Relaxed structures from a DFT study of Ni on Ag's site at the 1/2⟨110⟩ edge dislocation in Ag (Fm-3m)

They can include metastable forms and reference structures, such as a clean host or a free molecule. Learned potentials proposed many of the starting structures, and made any amorphous part.

The defect in the dipole's cell (Ag743Ni), relaxed in PBEsol with the first 506 atoms held:
744
Lattice="44.7243 0 0 0.0742 28.0606 2.4825 0 0 9.93" pbc="T T T"
Ag 2.851 1.278 0.74
Ag 17.828 1.309 0.727
Ag 5.831 1.37 0.713
Ag 8.823 1.406 0.7
Ag 11.834 1.407 0.698
Ag 14.84 1.382 0.706
Ag 21.371 8.113 0.733
Ag 26.768 0.944 0.816
Ag 29.738 0.881 0.825
Ag 32.713 0.858 0.827
Ag 23.794 1.052 0.793
Ag 20.813 1.187 0.76
Ag 2.205 8.219 0.763
Ag 18.615 8.267 0.823
Ag 4.942 8.344 0.886
Ag 15.89 8.344 0.969
Ag 7.666 8.354 1.034
Ag 10.408 8.318 1.119
Ag 13.159 8.323 1.093
Ag 7.291 3.689 1.427
Ag 10.323 3.689 1.405
Ag 13.361 3.683 1.412
Ag 16.388 3.652 1.448
Ag 22.384 3.413 1.539
Ag 1.283 3.509 1.516
Ag 19.396 3.549 1.497
Ag 4.277 3.631 1.471
Ag 28.517 10.221 1.529
Ag 31.339 10.193 1.513
Ag 28.304 3.215 1.581
Ag 31.247 3.175 1.585
Ag 34.188 3.17 1.587
Ag 37.128 3.201 1.586
Ag 25.353 3.294 1.567
Ag 40.073 3.27 1.574
Ag 43.03 3.377 1.551
Ag 25.702 10.288 1.553
Ag 22.903 10.407 1.585
Ag 20.121 10.562 1.635
Ag 25.831 17.373 1.585
Ag 3.462 10.659 1.667
Ag 6.243 10.733 1.748
Ag 17.342 10.686 1.708
Ag 23.053 17.515 1.652
Ag 20.268 17.665 1.696
Ag 14.646 17.824 1.748
Ag 17.464 17.769 1.726
Ag 9.02 10.729 1.817
Ag 11.79 10.718 1.832
Ag 14.562 10.723 1.789
Ag 8.997 17.844 1.758
Ag 11.822 17.844 1.761
Ag 8.808 5.973 2.09
Ag 11.844 5.965 2.076
Ag 14.892 5.957 2.115
Ag 17.975 5.896 2.209
Ag 5.738 5.956 2.161
Ag 41.464 5.625 2.344
Ag 23.972 5.651 2.331
Ag 44.409 5.737 2.311
Ag 21.005 5.773 2.288
Ag 2.676 5.865 2.253
Ag 27.299 19.698 2.344
Ag 29.819 5.511 2.363
Ag 32.726 5.492 2.366
Ag 35.631 5.503 2.367
Ag 38.542 5.545 2.361
Ag 26.904 5.562 2.354
Ag 27.154 12.611 2.386
Ag 29.958 12.569 2.353
Ag 24.356 12.707 2.422
Ag 7.437 27.154 2.445
Ag 10.408 27.176 2.444
Ag 13.383 27.163 2.445
Ag 21.567 12.853 2.458
Ag 18.78 12.996 2.5
Ag 4.818 13.067 2.527
Ag 24.57 19.807 2.48
Ag 25.29 26.754 2.535
Ag 22.306 26.885 2.501
Ag 19.326 27.015 2.471
Ag 4.472 27.089 2.455
Ag 16.354 27.112 2.452
Ag 7.614 13.105 2.576
Ag 10.404 13.104 2.605
Ag 13.193 13.098 2.594
Ag 15.985 13.076 2.55
Ag 21.801 19.961 2.551
Ag 18.983 20.08 2.573
Ag 7.549 20.188 2.581
Ag 10.413 20.203 2.584
Ag 13.275 20.193 2.583
Ag 16.134 20.155 2.579
Ag 28.276 26.666 2.561
Ag 1.36 1.215 3.238
Ag 4.34 1.331 3.207
Ag 19.32 1.252 3.226
Ag 7.325 1.394 3.187
Ag 10.328 1.41 3.181
Ag 13.339 1.399 3.183
Ag 16.335 1.353 3.197
Ag 31.307 7.837 3.17
Ag 34.17 7.833 3.171
Ag 25.595 7.933 3.179
Ag 28.447 7.867 3.174
Ag 37.033 7.854 3.174
Ag 39.893 7.911 3.177
Ag 22.768 8.042 3.195
Ag 42.737 8.008 3.181
Ag 0.821 8.142 3.21
Ag 28.582 14.949 3.192
Ag 25.787 15.014 3.243
Ag 28.253 0.907 3.305
Ag 31.225 0.865 3.309
Ag 25.282 0.993 3.289
Ag 22.304 1.118 3.26
Ag 19.987 8.192 3.252
Ag 3.578 8.291 3.299
Ag 22.998 15.146 3.287
Ag 20.211 15.298 3.324
Ag 17.251 8.322 3.375
Ag 6.304 8.363 3.445
Ag 17.415 15.407 3.36
Ag 6.198 15.457 3.383
Ag 9.004 15.478 3.409
Ag 11.808 15.476 3.415
Ag 14.612 15.46 3.395
Ag 20.63 22.358 3.43
Ag 6.052 22.502 3.391
Ag 8.961 22.537 3.387
Ag 11.866 22.54 3.388
Ag 14.774 22.515 3.392
Ag 17.692 22.455 3.404
Ag 14.527 8.338 3.522
Ag 23.609 22.231 3.481
Ag 9.034 8.334 3.572
Ag 11.785 8.315 3.603
Ag 26.657 22.117 3.568
Ag 5.781 3.67 3.93
Ag 8.806 3.692 3.894
Ag 11.843 3.686 3.887
Ag 14.876 3.675 3.91
Ag 23.871 3.349 4.037
Ag 41.549 3.32 4.047
Ag 44.516 3.442 4.017
Ag 20.892 3.481 4.002
Ag 2.778 3.575 3.977
Ag 17.894 3.609 3.955
Ag 27.108 10.249 4.022
Ag 29.928 10.204 4.002
Ag 32.752 10.188 3.993
Ag 24.3 10.341 4.05
Ag 27.222 17.332 4.026
Ag 26.83 3.249 4.058
Ag 29.776 3.19 4.066
Ag 32.718 3.168 4.068
Ag 35.658 3.181 4.069
Ag 38.599 3.23 4.064
Ag 21.511 10.482 4.09
Ag 2.073 10.59 4.115
Ag 24.442 17.438 4.104
Ag 18.733 10.634 4.151
Ag 4.852 10.708 4.189
Ag 15.952 10.715 4.233
Ag 21.663 17.594 4.159
Ag 18.868 17.723 4.195
Ag 7.584 17.835 4.234
Ag 10.41 17.846 4.244
Ag 13.234 17.837 4.239
Ag 16.056 17.802 4.22
Ag 22.225 24.591 4.223
Ag 19.252 24.716 4.192
Ag 7.472 24.844 4.168
Ag 16.298 24.805 4.175
Ag 10.412 24.866 4.168
Ag 13.353 24.854 4.169
Ag 7.633 10.738 4.27
Ag 10.406 10.721 4.314
Ag 13.175 10.72 4.3
Ag 28.23 24.369 4.316
Ag 25.218 24.456 4.268
Ag 16.433 5.937 4.64
Ag 7.278 5.972 4.6
Ag 10.327 5.968 4.559
Ag 13.363 5.963 4.571
Ag 19.499 5.839 4.736
Ag 4.199 5.92 4.693
Ag 28.363 5.532 4.842
Ag 31.273 5.498 4.847
Ag 34.178 5.494 4.849
Ag 37.086 5.52 4.848
Ag 25.441 5.602 4.827
Ag 40.001 5.581 4.837
Ag 22.495 5.708 4.795
Ag 42.932 5.678 4.812
Ag 1.173 5.801 4.769
Ag 28.556 12.584 4.85
Ag 25.754 12.651 4.886
Ag 22.96 12.776 4.922
Ag 25.937 19.738 4.901
Ag 5.954 27.127 4.931
Ag 14.869 27.143 4.93
Ag 17.839 27.069 4.942
Ag 8.922 27.17 4.926
Ag 11.896 27.174 4.927
Ag 20.174 12.93 4.96
Ag 17.383 13.045 5.007
Ag 6.216 13.094 5.035
Ag 23.192 19.886 5.006
Ag 20.397 20.026 5.048
Ag 26.782 26.703 5.033
Ag 23.798 26.817 5.001
Ag 20.815 26.952 4.968
Ag 9.01 13.107 5.078
Ag 11.798 13.101 5.087
Ag 14.588 13.092 5.058
Ag 17.561 20.123 5.059
Ag 8.981 20.199 5.065
Ag 11.844 20.201 5.067
Ag 14.705 20.178 5.064
Ag 29.774 26.643 5.051
Ag 20.813 1.187 5.725
Ag 2.851 1.278 5.705
Ag 17.828 1.309 5.692
Ag 5.831 1.37 5.678
Ag 8.823 1.406 5.665
Ag 11.834 1.407 5.663
Ag 14.84 1.382 5.671
Ag 29.877 7.848 5.654
Ag 32.739 7.832 5.652
Ag 35.602 7.84 5.655
Ag 27.019 7.895 5.659
Ag 38.464 7.878 5.658
Ag 24.177 7.982 5.667
Ag 41.318 7.954 5.66
Ag 21.371 8.113 5.698
Ag 44.147 8.07 5.673
Ag 2.206 8.219 5.728
Ag 27.184 14.973 5.7
Ag 24.391 15.073 5.749
Ag 26.768 0.944 5.781
Ag 29.738 0.881 5.79
Ag 32.713 0.858 5.792
Ag 23.794 1.052 5.758
Ag 18.615 8.267 5.788
Ag 21.605 15.224 5.789
Ag 18.814 15.36 5.824
Ag 4.942 8.344 5.851
Ag 15.89 8.344 5.934
Ag 16.013 15.44 5.86
Ag 7.601 15.472 5.88
Ag 10.407 15.479 5.898
Ag 13.21 15.471 5.89
Ag 22.113 22.297 5.934
Ag 19.157 22.411 5.897
Ag 7.507 22.523 5.871
Ag 10.414 22.542 5.87
Ag 13.32 22.531 5.872
Ag 16.231 22.489 5.879
Ag 7.666 8.354 5.999
Ag 25.123 22.168 6.002
Ag 10.408 8.318 6.084
Ag 13.159 8.323 6.058
Ag 28.201 22.086 6.099
Ag 4.277 3.631 6.436
Ag 7.291 3.689 6.392
Ag 10.324 3.689 6.37
Ag 13.361 3.683 6.378
Ag 16.388 3.652 6.413
Ag 28.304 3.215 6.546
Ag 25.353 3.294 6.532
Ag 40.073 3.27 6.54
Ag 22.384 3.413 6.504
Ag 43.03 3.377 6.516
Ag 1.283 3.509 6.481
Ag 19.396 3.549 6.462
Ag 28.517 10.221 6.494
Ag 31.34 10.193 6.478
Ag 25.702 10.289 6.518
Ag 25.831 17.373 6.55
Ag 31.247 3.175 6.55
Ag 34.188 3.17 6.552
Ag 37.128 3.201 6.55
Ag 22.903 10.407 6.55
Ag 20.121 10.562 6.6
Ag 3.462 10.659 6.632
Ag 23.053 17.515 6.617
Ag 8.942 24.859 6.65
Ag 6.243 10.733 6.713
Ag 17.343 10.687 6.673
Ag 20.268 17.665 6.661
Ag 8.997 17.844 6.723
Ag 11.822 17.844 6.725
Ag 14.646 17.824 6.713
Ag 17.464 17.769 6.691
Ag 23.719 24.522 6.727
Ag 20.736 24.657 6.689
Ag 6.001 24.819 6.653
Ag 14.825 24.834 6.654
Ag 17.773 24.765 6.664
Ag 11.883 24.864 6.651
Ag 9.02 10.73 6.781
Ag 11.79 10.718 6.797
Ag 14.563 10.723 6.754
Ag 26.722 24.403 6.775
Ag 11.843 5.965 7.041
Ag 5.738 5.956 7.126
Ag 8.807 5.973 7.055
Ag 14.893 5.957 7.08
Ag 2.676 5.865 7.218
Ag 17.974 5.896 7.174
Ag 29.819 5.511 7.328
Ag 32.726 5.492 7.331
Ag 35.631 5.503 7.332
Ag 38.542 5.546 7.326
Ag 26.904 5.562 7.319
Ag 41.464 5.625 7.309
Ag 23.972 5.651 7.296
Ag 44.409 5.737 7.276
Ag 21.005 5.773 7.252
Ag 29.958 12.569 7.318
Ag 27.299 19.698 7.309
Ag 27.154 12.611 7.351
Ag 24.356 12.707 7.386
Ag 21.567 12.853 7.423
Ag 24.57 19.807 7.445
Ag 19.326 27.015 7.436
Ag 4.472 27.089 7.42
Ag 16.354 27.112 7.416
Ag 7.437 27.154 7.41
Ag 10.408 27.176 7.409
Ag 13.383 27.163 7.411
Ag 18.78 12.996 7.465
Ag 4.818 13.067 7.492
Ag 7.614 13.105 7.541
Ag 15.985 13.076 7.515
Ag 21.801 19.961 7.516
Ag 18.983 20.08 7.538
Ag 7.549 20.188 7.546
Ag 10.413 20.203 7.549
Ag 13.275 20.193 7.548
Ag 16.134 20.155 7.544
Ag 28.276 26.666 7.526
Ag 25.29 26.754 7.5
Ag 22.306 26.885 7.466
Ag 10.404 13.104 7.57
Ag 13.192 13.098 7.559
Ag 10.327 1.41 8.146
Ag 13.339 1.398 8.148
Ag 31.307 7.837 8.135
Ag 34.17 7.833 8.136
Ag 25.595 7.933 8.144
Ag 28.447 7.867 8.139
Ag 37.033 7.854 8.139
Ag 39.893 7.911 8.141
Ag 42.737 8.008 8.146
Ag 22.304 1.118 8.225
Ag 1.36 1.215 8.203
Ag 4.34 1.331 8.172
Ag 19.32 1.252 8.191
Ag 7.325 1.394 8.152
Ag 16.335 1.353 8.162
Ag 22.768 8.043 8.16
Ag 0.821 8.142 8.175
Ag 19.987 8.192 8.217
Ag 28.582 14.949 8.157
Ag 25.787 15.014 8.208
Ag 28.253 0.907 8.27
Ag 31.225 0.865 8.274
Ag 25.282 0.993 8.254
Ag 3.578 8.291 8.264
Ag 17.251 8.322 8.34
Ag 22.998 15.146 8.252
Ag 20.211 15.298 8.289
Ag 17.414 15.407 8.325
Ag 6.198 15.457 8.348
Ag 6.304 8.363 8.41
Ag 9.004 15.478 8.374
Ag 11.808 15.476 8.38
Ag 14.612 15.46 8.36
Ag 23.609 22.231 8.445
Ag 20.63 22.358 8.395
Ag 6.052 22.502 8.356
Ag 8.961 22.537 8.352
Ag 11.866 22.54 8.353
Ag 14.774 22.515 8.357
Ag 17.692 22.455 8.369
Ag 9.034 8.333 8.537
Ag 14.527 8.338 8.487
Ag 26.657 22.117 8.533
Ag 11.785 8.315 8.568
Ag 2.778 3.575 8.942
Ag 17.894 3.609 8.92
Ag 5.782 3.67 8.895
Ag 8.805 3.692 8.86
Ag 11.843 3.686 8.852
Ag 14.877 3.675 8.874
Ag 26.83 3.249 9.023
Ag 29.776 3.19 9.031
Ag 32.718 3.168 9.033
Ag 35.658 3.181 9.034
Ag 38.599 3.23 9.029
Ag 23.871 3.349 9.002
Ag 41.55 3.319 9.012
Ag 44.516 3.442 8.982
Ag 20.893 3.481 8.967
Ag 27.108 10.249 8.987
Ag 29.928 10.204 8.967
Ag 32.752 10.188 8.958
Ag 24.3 10.341 9.015
Ag 27.222 17.332 8.99
Ag 21.51 10.483 9.055
Ag 2.073 10.59 9.08
Ag 18.732 10.634 9.116
Ag 24.442 17.438 9.068
Ag 21.663 17.594 9.123
Ag 7.472 24.844 9.133
Ag 16.298 24.805 9.14
Ag 10.413 24.866 9.133
Ag 13.353 24.854 9.134
Ag 4.852 10.708 9.154
Ag 7.633 10.737 9.235
Ag 15.952 10.715 9.198
Ag 18.868 17.723 9.159
Ag 7.584 17.835 9.198
Ag 10.41 17.847 9.208
Ag 13.234 17.837 9.203
Ag 16.056 17.802 9.184
Ag 25.218 24.456 9.233
Ag 22.225 24.591 9.188
Ag 19.252 24.716 9.157
Ag 10.405 10.721 9.279
Ag 13.175 10.721 9.265
Ag 28.231 24.369 9.281
Ag 10.328 5.968 9.524
Ag 13.363 5.963 9.535
Ag 16.434 5.937 9.606
Ag 7.278 5.973 9.566
Ag 1.173 5.801 9.734
Ag 19.5 5.839 9.701
Ag 4.199 5.92 9.658
Ag 28.363 5.532 9.807
Ag 31.273 5.498 9.812
Ag 34.178 5.494 9.814
Ag 37.086 5.52 9.813
Ag 25.441 5.602 9.792
Ag 40.001 5.581 9.802
Ag 22.495 5.708 9.76
Ag 42.932 5.678 9.777
Ag 28.556 12.584 9.816
Ag 25.754 12.651 9.851
Ag 22.961 12.776 9.887
Ag 20.174 12.93 9.925
Ag 25.937 19.739 9.865
Ag 20.815 26.952 9.932
Ag 5.954 27.127 9.895
Ag 14.869 27.143 9.894
Ag 17.839 27.069 9.906
Ag 8.921 27.17 9.89
Ag 11.896 27.174 9.892
Ag 17.383 13.045 9.972
Ag 6.216 13.094 10
Ag 9.01 13.106 10.043
Ag 14.588 13.092 10.023
Ag 23.192 19.886 9.97
Ag 20.397 20.026 10.012
Ag 17.561 20.123 10.023
Ag 8.981 20.199 10.029
Ag 11.844 20.201 10.031
Ag 14.705 20.178 10.028
Ag 29.774 26.643 10.015
Ag 26.782 26.703 9.997
Ag 23.798 26.817 9.965
Ag 11.798 13.101 10.052
Ag 29.877 7.848 10.619
Ag 32.739 7.832 10.617
Ag 35.602 7.84 10.62
Ag 27.019 7.895 10.624
Ag 38.464 7.878 10.623
Ag 24.177 7.982 10.632
Ag 41.318 7.954 10.625
Ag 44.147 8.07 10.638
Ag 27.184 14.973 10.664
Ag 24.391 15.073 10.713
Ag 21.605 15.224 10.753
Ag 16.014 15.439 10.824
Ag 18.814 15.36 10.788
Ag 7.601 15.472 10.844
Ag 7.507 22.523 10.835
Ag 10.414 22.542 10.834
Ag 13.32 22.531 10.836
Ag 16.231 22.489 10.843
Ag 10.406 15.479 10.862
Ag 13.21 15.471 10.854
Ag 22.113 22.297 10.898
Ag 19.158 22.411 10.861
Ag 25.123 22.168 10.966
Ag 28.2 22.085 11.064
Ag 6.002 24.819 11.617
Ag 14.825 24.834 11.618
Ag 17.773 24.765 11.628
Ag 8.943 24.859 11.614
Ag 11.883 24.864 11.615
Ag 26.722 24.403 11.739
Ag 23.719 24.522 11.691
Ag 20.736 24.657 11.653
Ag 35.689 0.869 0.829
Ag 38.654 0.919 0.825
Ag 41.618 1.015 0.802
Ag 44.591 1.144 0.77
Ag 34.165 10.19 1.511
Ag 36.991 10.21 1.521
Ag 39.812 10.266 1.54
Ag 39.715 17.382 1.547
Ag 42.619 10.369 1.564
Ag 0.684 10.512 1.604
Ag 42.496 17.472 1.65
Ag 0.55 17.631 1.7
Ag 3.351 17.749 1.726
Ag 6.17 17.818 1.744
Ag 32.792 19.721 2.139
Ag 30.035 19.701 2.203
Ag 35.552 19.705 2.177
Ag 32.762 12.557 2.337
Ag 35.566 12.562 2.345
Ag 38.294 19.7 2.254
Ag 38.372 12.596 2.373
Ag 41.173 12.677 2.406
Ag 43.966 12.807 2.441
Ag 2.026 12.96 2.482
Ag 40.973 19.745 2.465
Ag 40.268 26.713 2.545
Ag 43.237 26.835 2.504
Ag 1.498 26.978 2.476
Ag 43.73 19.921 2.558
Ag 1.827 20.052 2.577
Ag 4.683 20.14 2.579
Ag 31.276 26.632 2.572
Ag 34.289 26.627 2.574
Ag 37.294 26.643 2.568
Ag 34.163 14.932 3.147
Ag 31.375 14.935 3.152
Ag 36.955 14.939 3.178
Ag 39.751 14.997 3.222
Ag 34.202 0.859 3.31
Ag 37.171 0.888 3.311
Ag 40.134 0.962 3.299
Ag 43.104 1.081 3.271
Ag 42.542 15.103 3.278
Ag 0.602 15.26 3.319
Ag 3.395 15.387 3.352
Ag 0.186 22.32 3.43
Ag 3.129 22.429 3.403
Ag 41.916 22.177 3.476
Ag 38.876 22.082 3.582
Ag 29.736 22.071 3.652
Ag 32.773 22.069 3.678
Ag 35.804 22.066 3.662
Ag 30.004 17.311 3.949
Ag 32.776 17.318 3.916
Ag 35.547 17.306 3.937
Ag 35.578 10.195 3.998
Ag 38.402 10.231 4.013
Ag 41.218 10.31 4.033
Ag 38.328 17.322 3.995
Ag 44.016 10.436 4.065
Ag 41.105 17.399 4.093
Ag 43.878 17.558 4.164
Ag 1.946 17.697 4.198
Ag 4.759 17.79 4.218
Ag 43.313 24.546 4.22
Ag 1.568 24.681 4.193
Ag 4.527 24.783 4.174
Ag 31.26 24.35 4.347
Ag 37.328 24.345 4.327
Ag 40.331 24.415 4.282
Ag 34.293 24.347 4.35
Ag 31.407 19.715 4.642
Ag 34.166 19.714 4.628
Ag 36.91 19.681 4.705
Ag 31.361 12.561 4.825
Ag 34.164 12.557 4.821
Ag 36.97 12.572 4.84
Ag 28.665 19.689 4.751
Ag 39.774 12.627 4.87
Ag 42.571 12.736 4.907
Ag 0.632 12.888 4.944
Ag 39.616 19.706 4.891
Ag 2.985 27.038 4.946
Ag 3.42 13.023 4.986
Ag 42.339 19.849 5.028
Ag 38.78 26.671 5.045
Ag 41.756 26.778 5.011
Ag 44.732 26.912 4.972
Ag 0.412 19.994 5.058
Ag 3.253 20.102 5.062
Ag 6.115 20.168 5.062
Ag 32.782 26.627 5.057
Ag 35.793 26.629 5.054
Ag 32.771 14.934 5.628
Ag 35.559 14.93 5.642
Ag 44.593 1.148 5.737
Ag 29.981 14.939 5.652
Ag 38.355 14.955 5.681
Ag 41.147 15.038 5.737
Ag 35.688 0.868 5.794
Ag 38.652 0.917 5.789
Ag 41.615 1.015 5.769
Ag 43.93 15.188 5.785
Ag 1.995 15.332 5.819
Ag 4.794 15.43 5.85
Ag 43.433 22.262 5.931
Ag 1.664 22.382 5.897
Ag 4.592 22.471 5.878
Ag 40.425 22.124 6.013
Ag 37.351 22.049 6.117
Ag 31.26 22.068 6.155
Ag 34.288 22.064 6.156
Ag 31.393 17.316 6.409
Ag 34.165 17.314 6.403
Ag 36.938 17.298 6.444
Ag 34.166 10.191 6.476
Ag 36.991 10.21 6.487
Ag 39.812 10.266 6.505
Ag 42.619 10.369 6.53
Ag 28.615 17.314 6.468
Ag 39.716 17.341 6.531
Ag 0.683 10.515 6.57
Ag 42.482 17.488 6.621
Ag 0.542 17.636 6.667
Ag 3.347 17.751 6.692
Ag 6.169 17.818 6.709
Ag 41.831 24.484 6.735
Ag 0.086 24.622 6.69
Ag 3.051 24.738 6.665
Ag 32.778 24.347 6.835
Ag 35.816 24.336 6.82
Ag 29.744 24.354 6.817
Ag 38.833 24.35 6.796
Ag 32.789 19.72 7.107
Ag 35.543 19.697 7.146
Ag 30.033 19.701 7.17
Ag 32.764 12.56 7.303
Ag 35.568 12.566 7.312
Ag 38.372 12.598 7.339
Ag 38.261 19.647 7.303
Ag 41.172 12.679 7.373
Ag 43.962 12.815 7.409
Ag 2.025 12.962 7.447
Ag 1.5 26.98 7.441
Ag 40.936 19.785 7.507
Ag 43.718 19.932 7.533
Ag 1.823 20.054 7.545
Ag 4.681 20.141 7.545
Ag 31.277 26.631 7.538
Ag 34.291 26.623 7.538
Ag 37.29 26.639 7.532
Ag 40.264 26.711 7.512
Ag 43.246 26.847 7.476
Ag 31.378 14.937 8.118
Ag 34.169 14.939 8.114
Ag 36.962 14.952 8.147
Ag 43.101 1.076 8.234
Ag 39.751 15.001 8.197
Ag 42.534 15.124 8.247
Ag 34.203 0.859 8.275
Ag 37.172 0.887 8.275
Ag 40.134 0.96 8.263
Ag 0.599 15.264 8.285
Ag 3.393 15.388 8.317
Ag 41.947 22.202 8.447
Ag 0.192 22.326 8.397
Ag 3.13 22.43 8.368
Ag 38.906 21.988 8.576
Ag 29.737 22.071 8.618
Ag 32.777 22.067 8.644
Ag 35.809 22.055 8.62
Ag 30.008 17.312 8.915
Ag 32.786 17.323 8.881
Ag 35.566 17.323 8.905
Ag 35.579 10.197 8.963
Ag 38.402 10.233 8.978
Ag 41.217 10.312 8.999
Ag 44.015 10.438 9.03
Ag 38.345 17.351 8.988
Ag 41.086 17.445 9.07
Ag 43.868 17.566 9.129
Ag 4.528 24.783 9.14
Ag 1.94 17.699 9.162
Ag 4.757 17.79 9.183
Ag 40.319 24.386 9.243
Ag 43.324 24.553 9.197
Ag 1.573 24.684 9.16
Ag 31.261 24.349 9.312
Ag 34.301 24.343 9.313
Ag 37.338 24.329 9.28
Ag 31.416 19.715 9.607
Ag 34.193 19.719 9.598
Ag 28.668 19.688 9.716
Ag 36.98 19.703 9.7
Ag 31.361 12.562 9.789
Ag 34.164 12.559 9.785
Ag 36.97 12.578 9.805
Ag 39.773 12.633 9.838
Ag 42.569 12.742 9.871
Ag 0.633 12.886 9.908
Ni 39.616 19.643 9.854
Ag 44.736 26.914 9.941
Ag 2.987 27.039 9.912
Ag 3.421 13.022 9.95
Ag 42.269 19.857 9.979
Ag 0.389 19.994 10.02
Ag 3.247 20.101 10.026
Ag 6.114 20.168 10.027
Ag 32.785 26.625 10.021
Ag 35.798 26.626 10.017
Ag 38.78 26.665 10.005
Ag 41.748 26.766 9.974
Ag 29.98 14.939 10.616
Ag 32.77 14.935 10.593
Ag 35.559 14.936 10.606
Ag 38.354 14.967 10.651
Ag 41.145 15.052 10.701
Ag 43.935 15.182 10.746
Ag 1.998 15.329 10.783
Ag 4.796 15.429 10.814
Ag 4.591 22.47 10.842
Ag 40.376 22.027 10.945
Ag 43.423 22.249 10.901
Ag 1.66 22.378 10.862
Ag 31.26 22.069 11.119
Ag 34.286 22.07 11.122
Ag 37.325 22.083 11.078
Ag 28.615 17.314 11.431
Ag 31.393 17.317 11.373
Ag 34.164 17.317 11.366
Ag 36.935 17.307 11.419
Ag 3.05 24.736 11.631
Ag 38.844 24.358 11.748
Ag 41.806 24.449 11.688
Ag 0.081 24.615 11.656
Ag 32.776 24.35 11.799
Ag 35.811 24.349 11.788
Ag 29.744 24.354 11.782
